Computed values

Crystal  Space group  Method  Remark  Formation energy from the elements [eV/atom]
SnBeGe2P4  I-4  MS0  -  0.0
Au4Mn  I4/m  PET-OMat-S (machine-learned potential)  -  -0.1
B2NP  Pmn2_1  MS2  doubtful: it includes the strain energy of another functional's geometry  -0.4
Lu3YSb2Te2  Cm  r2SCAN  -  -1.4